First-principles data

Calculations on an isolated system of one neutral molybdenum atom and one neutral iridium atom (state: lowest found, energy reference: free atoms) with scalar-relativistic PBE0 (remark: not checked against measurements; lacks spin-orbit coupling, which matters here) yield a potential energy of interaction with the atoms 1.8 Å apart of -0.941 eV and a potential energy of interaction with the atoms 2 Å apart of -2.820 eV. Calculations on Mg on Ru's site at the intrinsic stacking fault on (111) in Ru in Fm3̄m with r2SCAN (VASP) (remark: this method missed its lab check; the reference site may not be converged) yield a change in fault energy per 1% of sites, estimated for a dilute random solid solution of 12.7 mJ/m².